Within MACE-MPA-0 (machine-learned potential), monoclinic HZn₂BO₄ (P2₁) is found to have a compression modulus of 28 GPa. Within PBEsol, Au3Cu3Ga (P63/m) is found to have a compression modulus of 159 GPa. orthorhombic Ba₂PbSrO₄ (Cmmm) was studied in MACE-MPA-0 (machine-learned potential), where its compression modulus equals 74 GPa. Within PBEsol, monoclinic Au₅Ga₂SnPb (Cm) is found to have a compression modulus of 91 GPa. orthorhombic ScBiO₄ (Cmmm) was studied in PBEsol, where its compression modulus equals 159 GPa. Ba4Rh2AgAuN2 (I4/mmm) was studied in optB88-vdW, where its compression modulus equals 61 GPa. Within SevenNet-l3i5 (machine-learned potential), tetragonal V₄Fe₄Ir₅ (I4/m) is found to have a compression modulus of 239 GPa. Co2Ag3Cu (P3m1) was studied in EAM (force field), where its compression modulus equals 130 GPa. tetragonal Mn₂FeCo (I4̄m2) was studied in PBEsol (remark: doubtful), where its compression modulus equals 219 GPa. Within PBEsol, Y4SeS7 (P1) is found to have a compression modulus of 75 GPa. orthorhombic CsRb₃Au₄O₄ (Imm2) was studied in r2SCAN, where its compression modulus equals 29 GPa. Within PBEsol, LaCoNiP2 (I-4m2) is found to have a compression modulus of 116 GPa. KRbSe2O8F2 (P1) was studied in SevenNet-l3i5 (machine-learned potential), where its compression modulus equals 11 GPa. Within PBEsol, rhombohedral La₃Au₃As₂PH₃ (R3) is found to have a compression modulus of 91 GPa. Within PET-MAD-S 1.6 (machine-learned potential), monoclinic Pd₃AgZn (C2/m) is found to have a compression modulus of 135 GPa. Within r2SCAN, Mg2Zr2Zn (I4/mmm) is found to have a compression modulus of 71 GPa.